WC-type HfS in P-6m2, no. 187; r2SCAN meta-GGA; spin polarisation of the current, negative for the minority spin: 0.00 %; lowest plasma frequency of any direction: 0.93 eV; highest plasma frequency of any direction: 1.19 eV; resistivity times mean free path: 202.2 10⁻¹⁶ Ω m²; resistivity times mean free path, along the best axis: 180.0 10⁻¹⁶ Ω m²; resistivity times mean free path, along the worst axis: 215.4 10⁻¹⁶ Ω m²
AgCaSn in Pnma, no. 62; r2SCAN meta-GGA; spin polarisation of the current, negative for the minority spin: 0.00 %; lowest plasma frequency of any direction: 3.28 eV; highest plasma frequency of any direction: 4.33 eV; resistivity times mean free path: 20.8 10⁻¹⁶ Ω m²; resistivity times mean free path, along the best axis: 16.0 10⁻¹⁶ Ω m²; resistivity times mean free path, along the worst axis: 26.1 10⁻¹⁶ Ω m²
AlS4Y5 in I4/m, no. 87; r2SCAN meta-GGA; spin polarisation of the current, negative for the minority spin: 0.00 %; lowest plasma frequency of any direction: 3.45 eV; highest plasma frequency of any direction: 4.28 eV; resistivity times mean free path: 23.0 10⁻¹⁶ Ω m²; resistivity times mean free path, along the best axis: 18.1 10⁻¹⁶ Ω m²; resistivity times mean free path, along the worst axis: 26.6 10⁻¹⁶ Ω m²
Rh6ZnZr in P4/mmm, no. 123; r2SCAN meta-GGA; spin polarisation of the current, negative for the minority spin: 0.00 %; lowest plasma frequency of any direction: 4.79 eV; highest plasma frequency of any direction: 4.91 eV; resistivity times mean free path: 9.4 10⁻¹⁶ Ω m²; resistivity times mean free path, along the best axis: 9.4 10⁻¹⁶ Ω m²; resistivity times mean free path, along the worst axis: 9.6 10⁻¹⁶ Ω m²
HfPt6Zr in P4/mmm, no. 123; r2SCAN meta-GGA; spin polarisation of the current, negative for the minority spin: 0.00 %; lowest plasma frequency of any direction: 2.20 eV; highest plasma frequency of any direction: 2.21 eV; resistivity times mean free path: 80.5 10⁻¹⁶ Ω m²; resistivity times mean free path, along the best axis: 80.4 10⁻¹⁶ Ω m²; resistivity times mean free path, along the worst axis: 80.7 10⁻¹⁶ Ω m²
Ni4Ge3Si in P21/m; r2SCAN meta-GGA; spin polarisation of the current, negative for the minority spin: 0.00 %; lowest plasma frequency of any direction: 4.63 eV; highest plasma frequency of any direction: 5.32 eV; resistivity times mean free path: 13.7 10⁻¹⁶ Ω m²; resistivity times mean free path, along the best axis: 11.4 10⁻¹⁶ Ω m²; resistivity times mean free path, along the worst axis: 17.7 10⁻¹⁶ Ω m²
AlB6Nb2 in P6/mmm, no. 191; r2SCAN+rVV10; spin polarisation of the current, negative for the minority spin: 0.00 %; root-mean-square Fermi velocity: 6.32 10⁵ m/s; lowest plasma frequency of any direction: 4.97 eV; resistivity times mean free path: 10.5 10⁻¹⁶ Ω m²; resistivity times mean free path, along the best axis: 9.2 10⁻¹⁶ Ω m²; resistivity times mean free path, along the worst axis: 14.7 10⁻¹⁶ Ω m²
Bi3S2Te2 in C2/m, no. 12; r2SCAN meta-GGA; spin polarisation of the current, negative for the minority spin: 0.00 %; lowest plasma frequency of any direction: 1.52 eV; highest plasma frequency of any direction: 4.00 eV; resistivity times mean free path: 32.7 10⁻¹⁶ Ω m²; resistivity times mean free path, along the best axis: 18.5 10⁻¹⁶ Ω m²; resistivity times mean free path, along the worst axis: 95.4 10⁻¹⁶ Ω m²
LaRhZr in P4/nmm, no. 129; r2SCAN+D4; spin polarisation of the current, negative for the minority spin: 0.00 %; root-mean-square Fermi velocity: 4.33 10⁵ m/s; plasma frequency along a: 4.19 eV; plasma frequency along b: 4.19 eV; plasma frequency along c: 4.76 eV; lowest plasma frequency of any direction: 4.19 eV
C2GaHf3 in P63/mmc, no. 194; r2SCAN meta-GGA; spin polarisation of the current, negative for the minority spin: 0.00 %; lowest plasma frequency of any direction: 1.89 eV; highest plasma frequency of any direction: 4.59 eV; resistivity times mean free path: 21.8 10⁻¹⁶ Ω m²; resistivity times mean free path, along the best axis: 15.9 10⁻¹⁶ Ω m²; resistivity times mean free path, along the worst axis: 83.4 10⁻¹⁶ Ω m²
CuMgY4 in F-43m, no. 216; r2SCAN meta-GGA; spin polarisation of the current, negative for the minority spin: 10 %; lowest plasma frequency of any direction: 1.13 eV; highest plasma frequency of any direction: 1.13 eV; resistivity times mean free path: 47.8 10⁻¹⁶ Ω m²; resistivity times mean free path, along the best axis: 47.8 10⁻¹⁶ Ω m²; resistivity times mean free path, along the worst axis: 47.8 10⁻¹⁶ Ω m²
B2 ScAl in Pm-3m; r2SCAN meta-GGA; spin polarisation of the current, negative for the minority spin: 0.00 %; lowest plasma frequency of any direction: 3.67 eV; highest plasma frequency of any direction: 3.67 eV; resistivity times mean free path: 19.6 10⁻¹⁶ Ω m²; resistivity times mean free path, along the best axis: 19.6 10⁻¹⁶ Ω m²; resistivity times mean free path, along the worst axis: 19.6 10⁻¹⁶ Ω m²
AcPt3 in P63/mmc, no. 194; r2SCAN meta-GGA; spin polarisation of the current, negative for the minority spin: 0.00 %; lowest plasma frequency of any direction: 2.87 eV; highest plasma frequency of any direction: 2.87 eV; resistivity times mean free path: 21.2 10⁻¹⁶ Ω m²; resistivity times mean free path, along the best axis: 21.2 10⁻¹⁶ Ω m²; resistivity times mean free path, along the worst axis: 21.4 10⁻¹⁶ Ω m²
Cu5GeP in P4/mmm, no. 123; r2SCAN meta-GGA; spin polarisation of the current, negative for the minority spin: 0.00 %; lowest plasma frequency of any direction: 5.56 eV; highest plasma frequency of any direction: 6.26 eV; resistivity times mean free path: 11.6 10⁻¹⁶ Ω m²; resistivity times mean free path, along the best axis: 11.0 10⁻¹⁶ Ω m²; resistivity times mean free path, along the worst axis: 13.1 10⁻¹⁶ Ω m²
α-Al3Y; r2SCAN meta-GGA; spin polarisation of the current, negative for the minority spin: 0.00 %; lowest plasma frequency of any direction: 3.54 eV; highest plasma frequency of any direction: 5.78 eV; resistivity times mean free path: 18.0 10⁻¹⁶ Ω m²; resistivity times mean free path, along the best axis: 10.9 10⁻¹⁶ Ω m²; resistivity times mean free path, along the worst axis: 26.6 10⁻¹⁶ Ω m²
AlMoSi in P3212, no. 153; r2SCAN meta-GGA; spin polarisation of the current, negative for the minority spin: 0.00 %; lowest plasma frequency of any direction: 2.43 eV; highest plasma frequency of any direction: 3.84 eV; resistivity times mean free path: 18.0 10⁻¹⁶ Ω m²; resistivity times mean free path, along the best axis: 11.9 10⁻¹⁶ Ω m²; resistivity times mean free path, along the worst axis: 24.3 10⁻¹⁶ Ω m²